DFT results

At the r2SCAN level, Ga3O3(BO3) in P63/m shows a ΔEf of -2.16 eV/atom. At the r2SCAN+rVV10 level, SnYS2 in R-3m, No. 166 shows a ΔEf of -1.43 eV/atom. According to r2SCAN+U, OsFeCa2O6 in P2_1/c, No. 14 has a ΔEf of -2.29 eV/atom. According to r2SCAN, Os4ThAs9P3 in R3, No. 146 has a ΔEf of -0.50 eV/atom. At the r2SCAN+U level, CuBiO2 in C2/c, No. 15 shows a ΔEf of -1.01 eV/atom. According to r2SCAN, CsHgScTe3 in Cmcm has a ΔEf of -1.05 eV/atom. At the HSEsol level, AlAs3Te6 in Pm, No. 6 shows a ΔEf of -0.13 eV/atom. According to r2SCAN+rVV10, Hg3TeO6 in Ia-3d, No. 230 has a ΔEf of -0.69 eV/atom. According to r2SCAN, Ce2GeN4 in Fd-3m, No. 227 has a ΔEf of -0.67 eV/atom. According to r2SCAN, Ga8Ni9Mg2 in R-3m, No. 166 has a ΔEf of -0.39 eV/atom. At the r2SCAN+rVV10 level, BaPrAuS3 in Cmcm shows a ΔEf of -1.84 eV/atom. According to HSEsol, Au2LuTlBr6 in P1, No. 1 has a ΔEf of -1.00 eV/atom. According to r2SCAN+rVV10, Li2B in R3m, No. 160 has a ΔEf of -0.11 eV/atom. According to r2SCAN, GeSeS in I2_12_12_1, No. 24 has a ΔEf of -0.34 eV/atom. At the optB86b-vdW level, Sc2Te3 in C2/m, No. 12 shows a ΔEf of -1.13 eV/atom. According to r2SCAN, Ca2Na5N in R-3m, No. 166 has a ΔEf of -0.33 eV/atom.